Calculated properties

Calculations on the point defect Pb_C in zinc-blende silicon carbide (electrically neutral) with r2SCAN meta-GGA yield a radial distance R of the 4 nearest Si atoms from Pb of 2.31 Å and a Pb–Si bond-stretching stiffness for each of the 4 Si atoms closest to Pb of 16.8 eV/Å².